Computed values

Calculations on Cl substituting for Al at the coincidence interface of Al3Sc(111) with Si-terminated 3C-SiC(111) (one solute atom per 1.16 nm², matched at 4:13 surface cells, rotated by 13.9°, SiC strained by 4.1% and 4.1%) with r²SCAN (remark: not checked against measurements; an idealized interface, with no sites tried inside the SiC; the conductor would break within itself first) yield a free-surface segregation energy from a substitutional site in bulk Al3Sc (negative if bound) (solute on the Al3Sc fracture surface) of -3.37 eV.
With r²SCAN, we obtain for sulfur substituted for aluminum at the coincidence-site-lattice (CSL) interface of Al3Sc(111) and Ru(0001) (area per solute 0.87 nm², surface cell ratio 3:13, relative rotation 16.1°, residual Ru strain 2.7% / 2.7%) (remark: not checked against measurements; an idealized interface, with no sites tried inside the Ru; the two sides sheared, so it depends on the coverage; the conductor would break within itself first) a free-surface segregation energy from a substitutional site in bulk Al3Sc (negative if bound) (solute on the Al3Sc fracture surface) of -1.90 eV.
With r²SCAN, we obtain for phosphorus on Al sites in the Al3Sc(111) / Ta-terminated WC-type TaN(0001) coincidence interface (one solute per 0.87 nm² of interface, lattice-matched at 1:4 surface cells with a 0° twist, mismatch strain of -1.6% and -1.6% taken up by TaN) (remark: not checked against measurements; an idealized interface, with no sites tried inside the TaN; the host has moments that may be an artifact; the conductor would break within itself first) a free-surface segregation energy from a substitutional site in bulk Al3Sc (negative if bound) (solute on the TaN fracture surface) of -1.82 eV.
With r²SCAN, we obtain for scandium substituted for aluminum at the coincidence-site-lattice (CSL) interface of Al3Sc(111) and Ti(0001) (antisite coverage of one per 0.87 nm², surface unit cells matched 1:4, relative rotation 0°, -1.6% and -1.6% strain on Ti) (remark: not checked against measurements; an idealized interface, with no sites tried inside the Ti; the conductor would break within itself first) a free-surface segregation energy from a substitutional site in bulk Al3Sc (negative if bound) (antisite atom on the Al3Sc fracture surface) of -0.67 eV.